Simulation summary

formula; space group; system; functional; remark; result
BaHgZn₂Ga intermetallic; Imm2, no. 44; pressurized to 2 GPa; HISS+SOC; -; volume 22.8 Å³/atom
V₃Ag intermetallic; Cmmm, no. 65; -; SevenNet-l3i5 (machine-learned potential); without LO-TO splitting; highest zone-center phonon 315 cm-1
SnGe₂SiSe₈; P4̄, no. 81; -; PET-OMat-S (machine-learned potential); without LO-TO splitting; highest zone-center phonon 418 cm-1
Nb₅Pd intermetallic; Cmmm, no. 65; +2% (010) biaxial strain; PET-OMat-S (machine-learned potential); -; "energy relative to the unstrained cell 8.547 meV/atom; mean in-plane stress, positive in tension 3.849 GPa"
Sn₂Cl₃Br; Cmcm, no. 63; -; r²SCANh; -; theoretical band gap 3.61 eV
Ga4N3As; P3m1; +1.5% biaxial strain in the (10-10) plane; PBEsol; -; "electron-phonon coupling constant λ 0.407; electrons' mean free path at 300 K 10.50 nm"
Cs₂YbCl₄ (cesium ytterbium chloride); I4/mmm, no. 139; pressurized to 1.5 GPa; HSE06; -; theoretical smallest direct gap 2.886 eV
ZnHg₃S₃Se; R3m, no. 160; -; GAM; -; volume 27.3 Å³/atom
MgHfAu₂ intermetallic; Fm3̄m, no. 225; -; LAK; -; volume 18.9 Å³/atom
LuAuOSe; Cmme, no. 67; -; MACE-MPA-0 (machine-learned potential); -; lowest optical phonon at the zone centre (negative if imaginary) 19.34 cm⁻¹
SrPb₃O₄ (strontium lead oxide); I4mm, no. 107; -; SCAN; -; theoretical band gap 2.09 eV
NaC₂Se₂; C2/m, no. 12; -; LDA; doubtful: it includes the strain energy of another functional's geometry; formation energy 0.21 eV/atom
Cd₅ZnTe₃SSe₂; Cm, no. 8; -; HSE06; -; formation energy -0.67 eV/atom
Pd₆In₃Ti₂Ga intermetallic; Cmmm, no. 65; -; rev-vdW-DF2; -; density of states within about 0.4 eV of the Fermi level 0.525 states/eV per atom
rock-salt MgSe; Fm-3m; -3% uniaxial strain along [111]; r2SCAN; -; lowest optical phonon at the zone centre (negative if imaginary) 192.1 cm⁻¹
MoVSe₄ (molybdenum vanadium selenide); P6̄m2, no. 187; -; HSE06+D3(BJ); without LO-TO splitting; highest zone-center phonon 392 cm-1
Al₂AsSb; Pmn2₁, no. 31; pressurized to 3 GPa; r2SCAN; -; "lattice constant a 4.121 Å; lattice constant b 7.151 Å; lattice constant c 6.773 Å; density 4.171 g/cm³; mean distance to the nearest neighbour 2.481 Å; shortest distance from Sb to its first shell of neighbours 2.596 Å"
SnBi₂Se₂Te₂; R3m, no. 160; -0.8% (0001) biaxial strain; GFN1-xTB (tight binding); without LO-TO splitting; highest zone-center phonon 206 cm-1
ZnSc₂GeN₄; Pm, no. 6; -; r2SCAN; -; "lowest optical phonon at the zone centre (negative if imaginary) 117.8 cm⁻¹; mean electronic relative permittivity 6.193; long-wavelength refractive index (mean over directions) 2.489"
F; Cmce, no. 64; -; LDA; doubtful: it relaxed to a cell whose proportions differ from the given one's by over 8%; theoretical band gap 2.63 eV
CaCu5-type SrPt₅; -; +2.4% (101̄0) biaxial strain; HSE06; -; theoretical band gap 0.00 eV
Si₄Ge₂SnC; Cm, no. 8; -; HSE06; -; volume 19.9 Å³/atom
GeSbAs₂; Cm, no. 8; -; PBEsol+SOC; -; "density of states within about 0.2 eV of the Fermi level 0.386 states/eV per atom; mean Fermi velocity 8.407 10⁵ m/s"
Sn₃Si₇ (tin silicide); I4̄m2, no. 119; at the lattice parameters of Ge₃Si₇; PBEsol; -; density of states within about 0.2 eV of the Fermi level 0.161 states/eV per atom